{"compound": "BiCuS2", "space_group": "Pnma", "method": "r²SCAN+SOC", "remark": "The undoped crystal's own electrons and holes change the coefficient by 10 μV/K or more up to 10¹⁹ per cm³ at 600 K and up to 10²⁰ at 900 K, and the second set's often at heavier doping and lower temperature too. Those values, of which some even have their sign reversed, hang on the gap, and on giving electrons and holes the same relaxation time. r2SCAN usually makes a gap too narrow. HSE06 gives these bands a gap of 1.07 eV", "intrinsic a-axis conductivity per unit relaxation time (σ_a/τ) at T = 300 K [×10¹⁸ per Ω m s]": 0.00011, "intrinsic a-axis conductivity per unit relaxation time (σ_a/τ) at T = 600 K [×10¹⁸ per Ω m s]": 0.078, "intrinsic a-axis conductivity per unit relaxation time (σ_a/τ) at T = 900 K [×10¹⁸ per Ω m s]": 0.91, "σ_bb/τ at zero doping and T = 300 K [×10¹⁸ per Ω m s]": 6.5e-05, "σ_bb/τ at zero doping and T = 600 K [×10¹⁸ per Ω m s]": 0.042, "σ_bb/τ at zero doping and T = 900 K [×10¹⁸ per Ω m s]": 0.51}